Simulation summary

Within Boltzmann equation in r2SCAN+rVV10, ZnIn2SnP4 in I-42m (temperature: 300) is found to have a mean phonon thermal conductivity κph at 300 K calculated using r2SCAN with van der Waals corrections of 39.5 W m-1 K-1, a r2SCAN BTE phonon thermal conductivity κph in the direction of poorest heat conduction at 300 K of 39.36 W m-1 K-1, a max/min LTC anisotropy at 300 K (DFT-r2SCAN + BTE) of 1.01, a mean ratio of phonon line width to phonon frequency at 300 K (DFT-BTE, r2SCAN) of 0.33 % and a ratio of coherence conductivity κc to total lattice thermal conductivity κL at 300 K (BTE with the r2SCAN functional) of 0.18 %.